Simulation summary

r2SCAN meta-GGA predicts that Ag2CdSSe3Si (P1, triclinic) has a crystallographic density D_x of 5.25 g/cm³, a formation energy ΔE_cp relative to the most competing phases of 22 meV atom⁻¹ and a cohesion energy of 3.23 eV per atom.
HSE06 hybrid DFT gives cubic GeTe (Fm-3m, cubic) a smallest vertical energy difference, up to 5 eV, between the electron band and the next band near the conduction band edge in HSE06 of 0.15 eV.
r²SCAN+rVV10 gives scandium gallium telluride (Sc5GaTe4) (I4/m, tetragonal) a total magnetic moment per atom of 0.0 μB/atom.
r2SCAN meta-GGA gives scandium niobium oxide (ScNb2O6) (P2_1/c, monoclinic) an atomic volume of 12 Å³/atom.
DFT-LDA gives LiTiSe2 (P-3m1) a bulk elastic modulus of 66 GPa.
r2SCAN meta-GGA gives a rock salt AsIn(110) slab a surface energy σ of 0.5 J/m2. Experiment gives AsIn (F-43m) a surface energy of 0.43 J/m² (single crystal, (110) face, indentation).
r2SCAN meta-GGA predicts that Tm2Au2In (P4/mbm) has a crystallographic density D_x of 12.59 g/cm³, a formation energy ΔE_cp relative to the most competing phases of -18 meV atom⁻¹ and a density of states at the Fermi level of 0.50 per eV per atom.
anisotropic Eliashberg theory in r²SCAN predicts that the Pd-Pt-In compound Pd3PtIn4 (Im-3m, cubic) has a superconducting transition temperature from anisotropic Eliashberg theory with the r2SCAN functional of 2.1 K.
r²SCAN+rVV10 gives AsIn3S2 (Pmn2_1, orthorhombic) an E_f of -0.5 eV per atom.
r2SCAN meta-GGA gives thulium magnesium germanide (Tm2MgGe2) (P4/mbm, tetragonal) a mean imaginary relative permittivity ε″ due to interband transitions in the 800–2500 nm range of 17.2, a spectrally averaged (700–1350 nm) volume-normalised absorption of a small nanosphere in water of 5.2 μm² per μm³ and a spectrally averaged (400–700 nm) volume-normalised absorption of a small nanosphere in water of 11.2 μm² per μm³.
r2SCAN meta-GGA gives Heusler AlCo2Nb a crystallographic density D_x of 7.55 g/cm³, a formation energy ΔE_cp relative to the most competing phases of -123 meV atom⁻¹, a cohesion energy of 5.33 eV per atom and a density of states at the Fermi level of 0.20 per eV per atom.
r2SCAN meta-GGA predicts that zinc aluminum telluride (ZnAl2Te4) (I-4, tetragonal) has a calculated E_g (direct) of 2.14 eV.
r2SCAN meta-GGA gives PrThPd6 (Fm-3m) a crystallographic density D_x of 11.46 g/cm³, a formation energy ΔE_cp relative to the most competing phases of -7 meV atom⁻¹ and a density of states at the Fermi level of 0.14 per eV per atom.
HSE06 hybrid DFT predicts that HfSSe2 (P2_1/m, monoclinic) has a calculated E_g of 1.1 eV.
r2SCAN meta-GGA gives the (131) surface of Ca2NiPd2 (Cmce) (no spin) an E_vac − E_F of 3.3 eV.
HSE06 hybrid DFT gives K2MnF6 (P63mc) an E_f of -2.8 eV per atom.